{"formula": "H2HgF4", "sg": "C2/m", "case": "at 6 GPa", "xc": "r2SCAN+D3(BJ)", "softest optical mode frequency at q = 0 (negative if unstable) [1/cm]": 114.4}
{"formula": "GaAlNP", "sg": "P3m1", "case": "-1.5% uniaxial strain along [11-20]", "xc": "SOGGA11", "V/N [Å³ per atom]": 15}
{"formula": "kotulskite (PdTe)", "sg": "P63/mmc, hexagonal", "xc": "HSE06", "remark": "without LO-TO splitting", "top zone-centre optical mode [1/cm]": 181}
{"formula": "ordered AlSI0.5Br0.5", "sg": "Cm, monoclinic", "case": "+3.6% shear, axes [010] and [100]", "xc": "r2SCAN+D3(BJ)", "remark": "without LO-TO splitting", "top zone-centre optical mode [1/cm]": 493}
{"formula": "BaZn2Al", "sg": "R-3m, rhombohedral", "xc": "PET-MAD-S 1.6 (machine-learned potential)", "remark": "without LO-TO splitting", "top zone-centre optical mode [1/cm]": 289}
{"formula": "yavapaiite-type BaZrP2O8", "xc": "MACE-MPA-0 (machine-learned potential)", "V/N [Å³ per atom]": 16}
{"formula": "CsErS2", "sg": "R-3m, rhombohedral", "xc": "PBEsol", "remark": "without LO-TO splitting", "top zone-centre optical mode [1/cm]": 258}
{"formula": "SnPt2S4Se2", "sg": "P3m1, trigonal", "case": "+1.5% [1-100] uniaxial strain", "xc": "r2SCAN+D3(BJ)", "a-axis length [Å]": 3.675, "length of lattice vector c [Å]": 16.27, "theoretical density [g/cc]": 7.000, "mean nearest-neighbour (NN) spacing [Å]": 2.483, "d_min(Se–first shell) [Å]": 2.481, "longest Se–X distance (X = first-shell neighbor) [Å]": 2.674}
{"formula": "Lu4N2O3", "sg": "C2/m", "xc": "DSH+SOC", "theoretical min. direct gap [eV]": 4.060}
{"formula": "Sc2NiSb", "sg": "Amm2", "xc": "LDA", "V/N [Å³ per atom]": 19}
{"formula": "In2Ga4As3Sb3", "sg": "P3m1", "xc": "HSE06", "theoretical band-gap energy [eV]": 0.2}
{"formula": "rocksalt VC", "case": "+1.12% shear, axes [110] and [001]", "xc": "GFN1-xTB (tight binding)", "energy relative to the unstrained structure [meV/atom]": 0.351, "τ [GPa]": 1.092}
{"formula": "Mg2CdHg4S7", "sg": "R3m, rhombohedral", "case": "(0001) plane strained biaxially by +0.5%", "xc": "PBEsol", "remark": "without LO-TO splitting", "top zone-centre optical mode [1/cm]": 368}
{"formula": "MnCoPtAl", "sg": "F-43m, cubic", "xc": "WC", "magnetization M [μB/atom]": 1.2}
{"formula": "ZnAl2SnP4", "sg": "I-42m, tetragonal", "case": "with the lattice vectors of ZnAl2SnAs4", "xc": "PET-OMAD-S (machine-learned potential)", "softest optical mode frequency at q = 0 (negative if unstable) [1/cm]": 95.01}
{"formula": "TaMo5", "sg": "P4/mmm, tetragonal", "xc": "rSCAN", "electronic density of states near the Fermi level (within about 0.2 eV) [states/eV per atom]": 0.535}